Simulation summary

amorphous Ga-Zn oxide (Ga:Zn = 2:1), O atom (bonded to 2 Ga and 1 Zn; to 2 Ga without the defect; 3.81 Å from the defect) at an O vacancy holding two H (charge 0; as two H on metals; the missing O was bonded to 2 Ga and 1 Zn; nearest metals Ga at 1.7 Å, Zn at 1.8 Å, Ga at 2.1 Å, Ga at 3.0 Å and Ga at 3.3 Å); LAK on r²SCAN geometries (remark: such values missed their lab check; a learned potential made the glass); quadrupole coupling C_Q of ¹⁷O: -4.89 MHz
amorphous indium zinc oxide with an atomic In:Zn ratio of 5:1, O atom (bonded to 3 In; 3.46 Å from the defect) at an O vacancy (charge +2; the missing O was bonded to 3 In; nearest metals In at 2.3 Å, In at 2.5 Å, In at 3.0 Å, In at 3.6 Å and In at 3.7 Å); DFT-r2SCAN (remark: such values missed their lab check; a learned potential made the glass; includes a lasting rearrangement of the glass); quadrupole coupling C_Q of ¹⁷O: -3.96 MHz; field-gradient asymmetry η: 0.69
non-crystalline In–Ga–Zn oxide with [In]:[Ga]:[Zn] = 5:1:6, O atom (bonded to 3 In and 1 Zn at 1.96 to 2.22 Å), defect-free, quenched sample 7; HSE06 on r²SCAN geometries (remark: such values missed their lab check; a learned potential made the glass); quadrupole coupling C_Q of ¹⁷O: 3.70 MHz
amorphous Ga2O3, O atom (bonded to 4 Ga; 3.97 Å from the defect) at interstitial H (charge +1; as a hydroxyl; nearest metals Ga at 2.4 Å, Ga at 2.5 Å, Ga at 2.5 Å, Ga at 2.6 Å and Ga at 3.0 Å); LAK on r²SCAN geometries (remark: such values missed their lab check; a learned potential made the glass); quadrupole coupling C_Q of ¹⁷O: 2.09 MHz
amorphous In-Ga-Zn oxide (In:Ga:Zn = 5:1:3), O atom (bonded to 1 In, 1 Ga and 1 Zn; 1.68 Å from the defect) at interstitial H (charge +1; as a hydroxyl; nearest metals Zn at 2.4 Å, Ga at 2.4 Å, In at 2.4 Å, In at 2.5 Å and Zn at 2.6 Å); DFT-r2SCAN (remark: such values missed their lab check; a learned potential made the glass); quadrupole coupling C_Q of ¹⁷O: 3.18 MHz; field-gradient asymmetry η: 0.59
amorphous indium gallium oxide with an atomic In:Ga ratio of 1:2, O atom (bonded to 1 In and 2 Ga; 2.51 Å from the defect) at interstitial H (charge -1; as H on metal; nearest metals Ga at 1.8 Å, In at 2.1 Å, In at 2.4 Å, In at 3.3 Å and Ga at 3.5 Å); LAK on r²SCAN geometries (remark: such values missed their lab check; a learned potential made the glass; usually not the lowest form at this charge; includes a lasting rearrangement of the glass); quadrupole coupling C_Q of ¹⁷O: 5.01 MHz
non-crystalline In–Ga–Zn oxide with [In]:[Ga]:[Zn] = 3:2:1, O atom (bonded to 2 In and 1 Ga; 2.74 Å from the defect) at interstitial H (charge +1; as a hydroxyl; nearest metals Zn at 2.4 Å, Ga at 2.5 Å, Zn at 2.5 Å, In at 2.9 Å and In at 3.1 Å); LAK on r²SCAN geometries (remark: such values missed their lab check; a learned potential made the glass); quadrupole coupling C_Q of ¹⁷O: 3.99 MHz
non-crystalline In–Ga–Zn oxide with [In]:[Ga]:[Zn] = 2:1:1, O atom (bonded to 3 In and 1 Zn; 2.33 Å from the defect) at an O vacancy (charge +2; the missing O was bonded to 3 In and 1 Ga; nearest metals In at 2.2 Å, In at 2.3 Å, Ga at 2.4 Å, In at 2.5 Å and In at 3.3 Å); LAK on r²SCAN geometries (remark: such values missed their lab check; a learned potential made the glass); quadrupole coupling C_Q of ¹⁷O: -2.92 MHz
amorphous Ga-Zn oxide (Ga:Zn = 1:1), O atom (bonded to 2 Ga and 2 Zn; 3.16 Å from the defect) at an O vacancy holding two H (charge +2; as one H on metal and a hydroxyl; the missing O was bonded to 2 Ga and 1 Zn; nearest metals Ga at 1.5 Å, Zn at 2.4 Å, Ga at 2.5 Å, Zn at 3.1 Å and Zn at 3.3 Å); HSE06 on r²SCAN geometries (remark: such values missed their lab check; a learned potential made the glass); quadrupole coupling C_Q of ¹⁷O: -3.02 MHz
non-crystalline In–Ga–Zn oxide with [In]:[Ga]:[Zn] = 2:3:1, O atom (bonded to 2 In, 1 Ga and 1 Zn at 1.93 to 2.21 Å), defect-free, quenched sample 3; HSE06 on r²SCAN geometries (remark: such values missed their lab check; a learned potential made the glass); quadrupole coupling C_Q of ¹⁷O: 2.48 MHz
amorphous indium gallium oxide with an atomic In:Ga ratio of 1:5, O atom (bonded to 1 In and 2 Ga at 1.86 to 2.07 Å), defect-free, quenched sample 4; DFT-r2SCAN (remark: such values missed their lab check; a learned potential made the glass); quadrupole coupling C_Q of ¹⁷O: 5.62 MHz; field-gradient asymmetry η: 0.48
amorphous indium gallium oxide with an atomic In:Ga ratio of 1:1, O atom (bonded to 2 In and 2 Ga; 2.84 Å from the defect) at an O vacancy with one H 3.4 Å away (charge -1; as H on metal; the missing O was bonded to 3 In and 1 Ga; the metals nearest to the vacant site are In at 1.5 Å, In at 2.0 Å, Ga at 2.2 Å, In at 3.3 Å and Ga at 3.6 Å); DFT-r2SCAN (remark: such values missed their lab check; a learned potential made the glass; metals trap two of the electrons, and in HSE06 such forms are almost never as stable as charge +1); quadrupole coupling C_Q of ¹⁷O: -2.35 MHz; field-gradient asymmetry η: 0.85
non-crystalline In–Ga–Zn oxide with [In]:[Ga]:[Zn] = 1:4:1, O atom (bonded to 1 In and 2 Ga at 1.84 to 2.20 Å), defect-free, quenched sample 7; HSE06 on r²SCAN geometries (remark: such values missed their lab check; a learned potential made the glass); quadrupole coupling C_Q of ¹⁷O: 5.58 MHz
amorphous indium gallium oxide with an atomic In:Ga ratio of 2:1, O atom (bonded to 2 In and 1 Ga; 2.66 Å from the defect) at an O vacancy holding one H (charge -1; as H on metal; the missing O was bonded to 2 In and 1 Ga; nearest metals Ga at 1.8 Å, In at 2.0 Å, In at 2.4 Å, In at 3.4 Å and In at 3.5 Å); LAK on r²SCAN geometries (remark: such values missed their lab check; a learned potential made the glass; it may ionize in a larger cell; metals trap two of the electrons, and in HSE06 such forms are almost never as stable as charge +1; includes a lasting rearrangement of the glass); quadrupole coupling C_Q of ¹⁷O: 3.58 MHz
amorphous In-Ga-Zn oxide (In:Ga:Zn = 1:2:1), O atom (neighbours Ga at 1.85 Å (which has 4 O), Ga at 1.86 Å (4 O), Zn at 2.00 Å (4 O); 3.36 Å from the defect) at an O vacancy (charge +2; the missing O was bonded to 2 Ga and 1 Zn; nearest metals Zn at 2.1 Å, Ga at 2.3 Å, Ga at 2.9 Å, Ga at 3.0 Å and Zn at 3.7 Å); LAK on r²SCAN geometries (remark: such values missed their lab check; a learned potential made the glass); quadrupole coupling C_Q of ¹⁷O: -2.72 MHz; field-gradient asymmetry η: 0.69
amorphous gallium zinc oxide with an atomic Ga:Zn ratio of 1:5, O atom (bonded to 4 Zn; 3.32 Å from the defect) at an O vacancy (charge 0; the missing O was bonded to 1 Ga and 3 Zn; nearest metals Zn at 1.5 Å, Zn at 1.6 Å, Zn at 1.6 Å, Ga at 2.6 Å and Zn at 3.2 Å); DFT-r2SCAN (remark: such values missed their lab check; a learned potential made the glass); quadrupole coupling C_Q of ¹⁷O: 1.88 MHz; field-gradient asymmetry η: 0.53